First-principles data

PBEsol+D3(BJ) run on CdMgCl4 in C2/m, sheet, 3 layers finished: mean electron effective mass = 0.41 electron masses
GGA-PBEsol run on CaB₆ (calcium hexaboride) in Pm3̄m, (110)-oriented surface, d_slab = 8.8 Å (remark: doubtful: it includes the strain energy of another functional's geometry) finished: surface energy = 3.11 J/m²
GGA-PBE run on InScGe₂O₇ in C2 finished: hole mass (harmonic mean over directions) = 1.572 m_e
GGA-PBEsol run on Co2HfSi2 in I4/mmm, (100) surface, 3.7 Å film finished: surface energy = 2.61 J/m²
HSE run on GaIn₂As₃ in I4̄m2, (100)-oriented surface, d_slab = 6.3 Å finished: electron affinity = 4.43 eV
GGA-PBE run on ordered Si₂.₅Ge₀.₅N₄ in Pm, neutral vacancy on the Si sublattice (site 5 of 5), 28 atoms/cell finished: net spin moment of the cell = 3.951 μB
GGA-PBEsol run on TaAl12 in Im-3, (001) surface, 7.7 Å film finished: work function = 4.21 eV
WC run on ScInN2 in C2/m, (010) surface, 4.8 Å film finished: work function = 3.85 eV